Calculated properties

1. OsSi (Pm-3m), free-standing 3.09 nm thick (100) film, 21 atomic layers, both faces Si-terminated: RPBE on rescaled r²SCAN geometries (remark: not checked against measurements) formation energy per atom relative to the bulk compound at 0 K (chemical potential of excess atoms taken from silicon in the diamond structure) 0.100 eV per atom, surface energy per nominal area at 0 K (excess atoms referenced to diamond-cubic Si) 1.91 J/m²
2. rocksalt MgO, boron–scandium defect pair (BMg–ScMg), charge +2, Cs symmetry, local vibrational mode: the 4th highest of 4: r²SCAN (remark: its lab check passed, but had no case like this) harmonic vibrational frequency 758 cm^-1, ω_harm (defect B: ¹¹B → ¹⁰B) 779 cm^-1
3. amorphous Ga-Zn-O with Ga:Zn = 1:1, Ga atom (with a share of the trapped electrons; neighbours O at 1.94, 1.95 and 1.95 Å; nearest metal Zn at 2.35 Å; 2.52 Å from the defect) at interstitial H (charge -1; as a hydroxyl; nearest metals Ga at 2.5 Å, Zn at 2.6 Å, Zn at 2.7 Å, Ga at 2.7 Å and Ga at 3.6 Å): r²SCAN (remark: not checked against measurements; a learned potential made the glass; metals trap two of the electrons; includes a lasting rearrangement of the glass; without the cell's charged background, about 0.2 eV higher per unit of positive charge; with the core hole its sign may differ) initial-state Ga 1s core-level binding energy shift relative to the Ga average in the defect-free film 0.22 eV, initial-state Ga 1s core-level shift (CLS) from the same atom's binding energy in the pristine structure 0.40 eV
4. W(C2H5)F* → WF* + C2H5* on W(110): harmonic transition-state theory on RPBE//rev-vdW-DF2 log₁₀ of the forward rate constant kf (s⁻¹) at 200 °C 4.5, log₁₀ of the forward rate constant kf (s⁻¹) at 300 °C 6.0, log₁₀ of the forward rate constant kf (s⁻¹) at 400 °C 7.0, log10 of the backward rate constant in site⁻¹ s⁻¹ at 300 °C and unit coverages 6.5